Simulation summary

compound  symmetry  system  theory  electron work function [eV]
YCo2AlC  Cmcm  (100) surface, 7.6 Å film  DFT (LDA)  4.32
Sc$_{2}$CoSiGe  C2/m  (010) face, slab thickness = 7.8 Å  DFT (LDA)  4.18